Calculated properties

C6 Ga3 Mn4 Mo3 Sc2 (P$\bar{6}$2m, hexagonal) / r2SCAN / highest magnetic moment on any atom: 2.87 μB / magnetization: 0.00 T / absolute spin polarisation at the Fermi level: 0.00 % / energy change from FM to the most stable non-FM ordering: -23 meV per magnetic atom
scandium platinum silicide (ScPtSi) (Pnma, orthorhombic) / r2SCAN / formation energy from the elements: -1.27 eV atom⁻¹
O6 Ru1 Si2 (P$\bar{3}$1m, trigonal) / the learned potential PET-MAD, at its own relaxed structure and not DFT's / MLIP-relaxed volume: 14.56 Å3/atom / E$_{f}$ (MLIP energies, MLIP-relaxed geometries): -2.254 eV atom⁻¹ / ΔE$_{MLIP}$ vs. competing phases (all phases MLIP-relaxed): 152 meV per atom
cadmium aluminum tin arsenide (CdAl$_{2}$SnAs$_{4}$) (Pmn2$_{1}$, orthorhombic) / a photovoltaic cell's simulation (drift-diffusion, with HSE06's gap and AMSET on r2SCAN's bands) / PCE under solar illumination: 17.7 % / solar cell fill factor in sunlight: 79 % / short-circuit current per unit incident power under solar illumination: 287 mA/W / PV cell open circuit voltage under solar irradiation: 0.78 V
ScNiCuAl (F-43m) / the RPA on formation and cohesion (on r2SCAN's orbitals) / formation energy E$_{f}$ at the RPA level: -0.50 eV atom⁻¹ / RPA atomization energy per atom: 4.17 eV atom⁻¹
zirconium titanium oxide (ZrTiO$_{3}$) (P2$_{1}$2$_{1}$2$_{1}$, orthorhombic) / r2SCAN+U / ρ: 5.14 g/cc / decomposition energy (negative if stable): 49 meV per atom
vanadium manganese germanide (V$_{2}$Mn$_{3}$Ge) (P$\bar{3}$m1, trigonal) / r2SCAN / highest magnetic moment on any atom: 3.18 μB / magnetization: 0.72 T / absolute spin polarisation at the Fermi level: 80 %
intermetallic Fe$_{2}$CoCu(102) slab (P4/mmm, tetragonal) / r2SCAN / E$_{vac}$ − E$_{F}$: 4.74 eV
Cu2NiCl6 (C2/m) / r2SCAN+U / shear modulus: 10 GPa / Young's modulus E: 25 GPa
Mg1 O6 Sc1 Y1 Zr1 (R3, rhombohedral) / r2SCAN / ρ: 4.68 g/cc / decomposition energy (negative if stable): 65 meV per atom / cohesive energy per atom: 6.86 eV atom⁻¹
TiMnH (P4/nmm), (001) surface / r2SCAN / E$_{surf}$: 1.83 J/m2
rhodium arsenide (Rh$_{5}$As$_{2}$) (Cmcm, orthorhombic) / r2SCAN+rVV10 / formation energy from the elements: -0.42 eV atom⁻¹
beta-quartz silicon dioxide / G₀W₀@r2SCAN, before the exciton / calculated fundamental gap from G0W0 without electron–hole interaction: 9.49 eV
silver titanium oxide (Ag$_{2}$Ti$_{2}$O$_{5}$) (C2/m, monoclinic), no spin / r2SCAN / ρ: 5.83 g/cc / cohesive energy per atom: 5.55 eV atom⁻¹
Ag1 Fe1 Ni1 O5 Sn1 (Pmn2$_{1}$, orthorhombic) / r2SCAN+U / ρ: 6.37 g/cc / decomposition energy (negative if stable): 31 meV per atom
N15 Na1 Sc3 Ti5 V6 (C2, monoclinic), double counting: fixed, bands: r2scan, kelvin: 600 / r2SCAN+DMFT at 600 K with a fixed double counting, paramagnetic / gap in the paramagnetic DMFT spectral function: 0.0 eV / maximum persistent local magnetic moment along one axis in the paramagnetic state (DMFT): 0.98 μB / largest instantaneous local magnetic moment along one axis from DMFT: 1.96 μB